Task: estimate the HSE result for Cs₃KO₂ (R3̄m).
Answer: magnetic moment 0.00 μB per atom

Task: estimate the r²SCAN result for NaLa₂RhO₆ (P2₁/c) (remark: the magnetic order is undecided).
Answer: magnetic moment 0.20 μB per atom

Q: What does r²SCAN give for MnRuOsSb (F4̄3m)?
A: The magnetic moment is 0.00 μB per atom.

Q: What does GGA-PBE give for bismuth oxide (R3̄m)?
A: The magnetic moment is 0.00 μB per atom.